First-principles data

C₁₀H₄N₂S₂ [P1̄], ε_biax = +1% in the (010) plane by r2SCAN+D3(BJ) (remark: doubtful) → average electron effective mass 2.17 m₀
GaInN₄Sc₂ [Ima2] by HSE06 → lattice parameter along the a axis 6.767 Å, unit-cell edge length b 6.788 Å, unit-cell edge length c 9.690 Å, mass density 4.932 g/cm^3, mean nearest-neighbor separation 2.034 Å, minimum first-shell coordination distance d_min of Ga 1.980 Å
thallium(I) selenide [P3̄m1] by optPBE-vdW → shear modulus (VRH average) 7.75 GPa, Hill Young's modulus E_H 19.98 GPa, second-order elastic constant C11 32.91 GPa, second-order elastic constant C12 11.21 GPa, second-order elastic constant C13 12.73 GPa, second-order elastic constant C33 14.87 GPa
Ca₂LuP₃Pt₇ [I4̄m2] by HSEsol → calculated electronic band gap 0.00 eV
Au₄Ti [I4/m] by LDA (remark: doubtful: the average over energy may be far from the value at the Fermi level itself, and can even change the other way) → DOS near E_F (about ±0.2 eV) 0.709 states/eV per atom
Na4ZnAs2 [R-3m] by PET-MAD-S 1.6+D3(BJ) (machine-learned potential) → shear modulus (VRH average) 8.67 GPa, Hill Young's modulus E_H 23.24 GPa, second-order elastic constant C11 45.72 GPa, second-order elastic constant C12 7.68 GPa, second-order elastic constant C13 14.02 GPa, second-order elastic constant C33 60.09 GPa
Al₃InN₄ [Pm3̄m] by PBEsol → volume 9.6 Å³ per atom
CsI₃Li₂ [P4̄m2] by MN12-SX → average electron effective mass 0.37 m₀
cadmium gallium telluride [P4̄2m], lattice fixed to that of MgGa₂Te₄ by r2SCAN → mean nearest-neighbor separation 2.677 Å, average nearest-neighbor distance at the 4-coordinate Cd site 2.810 Å
CdSe₅Sn₄ [I4/m], ε_biax = +1.5% in the (001) plane by PBEsol → volume 26.2 Å³ per atom
AlNi₃Sn₂ [P4/mmm], under 2.5 GPa by PBEsol → volume 14.0 Å³ per atom
CuLa₃S₇Zr [P6₃] by r2SCAN → hole effective mass (harmonic mean over directions) 1.562 m₀
magnesium boron nitride [P4/mmm] by GW (G0W0 from HSE06) → calculated electronic band gap 2.03 eV
Pd₂RuSi₄W₂ [P3m1], lattice fixed to that of W₂RuNi₂Si₄ by r2SCAN → second-order elastic constant C33 374.6 GPa, second-order elastic constant C44 59.94 GPa, Hill-averaged Poisson ratio 0.410, longitudinal wave velocity of the polycrystalline aggregate 6.073 km s⁻¹, polycrystalline transverse sound velocity 2.377 km s⁻¹, Debye temperature derived from elastic moduli 327.4 K
chalcopyrite cadmium germanium phosphide [I4̄2d], ordered I4̄ structure by LDA (remark: doubtful: it includes the strain energy of another functional's geometry) → ΔE vs. I4̄2d order 0.001 meV per atom
C₂F₃N [Cmc2₁], under 3 GPa by rVV10 → calculated electronic band gap 6.59 eV
Au₂MgZn₆ [C2/m] by r2SCAN+SOC → DOS near E_F (about ±0.2 eV) 0.259 states/eV per atom
SSe₂Y₂ [R3m] by rev-vdW-DF2 (remark: without LO-TO splitting) → highest-frequency Γ mode without LO–TO splitting 264 cm⁻¹
RbPrTe2 [R-3m] by PBEsol+U+SOC → net spin moment 0.48 μB per atom
Au₅Mn [Pmmn], ε_biax = -2.4% in the (100) plane by PBEsol → volume 16.5 Å³ per atom
C₆H₄Br₂O₂Se [Pc], under 2 GPa by HSE06+D3(BJ) → average electron effective mass 1.04 m₀
Ag₂CaS₄Si [Pmn2₁], ε_biax = +3% in the (001) plane by r2SCAN → strong-absorption onset (α = 10 μm⁻¹) 3.446 eV, reflectivity R(λ = 589 nm) 18.46 %, index of refraction at 589 nm 2.507, imaginary part of the refractive index at 589 nm 0.000, index of refraction at 193 nm 2.057, imaginary part of the refractive index at 193 nm 1.355
CuH₆PbTi [F4̄3m] by PET-OMat-S (machine-learned potential) → longitudinal wave velocity of the polycrystalline aggregate 4.098 km s⁻¹, polycrystalline transverse sound velocity 2.035 km s⁻¹, Debye temperature derived from elastic moduli 305.2 K
Au₂Nb [P6/mmm], ε_biax = +3% in the (0001) plane by rMS-RPBEl → ΔE vs. the undeformed cell 38.21 meV per atom, mean in-plane normal stress in the tension-positive convention 11.53 GPa
silicon monotelluride [C2], under uniaxial strain of +0.5% in the [100] direction by HSE06+D3 → calculated electronic band gap 0.80 eV [lab value: unstrained SiTe (amorphous): optical gap = 1.24 eV (mobility edge to mobility edge transition, pump-probe reflectivity)]
CGe₁₃ [I4̄m2] by r2SCAN → lattice parameter along the a axis 3.906 Å, unit-cell edge length c 38.78 Å, mass density 5.367 g/cm^3, mean nearest-neighbor separation 2.380 Å
La6UO12 [R-3] by LDA+SOC → calculated electronic band gap 1.93 eV
Mg2ZnHg9S6Te6 [Cm] by LDA (remark: doubtful: it includes the strain energy of another functional's geometry) → formation enthalpy -0.31 eV per atom
PdS2O5 [C2/c] by HSE06 → calculated electronic band gap 2.37 eV
Br₄Rb₂S [I4/mmm] by PBEsol → average electron effective mass 0.64 m₀
S₂Sc₃Si [Immm], (001) plane strained biaxially by +1%, remaining dimensions unchanged by mBEEF → DOS near E_F (about ±0.2 eV) 0.297 states/eV per atom
I₅TlZn₂ [C2] by LDA (remark: doubtful: it includes the strain energy of another functional's geometry) → formation enthalpy -0.76 eV per atom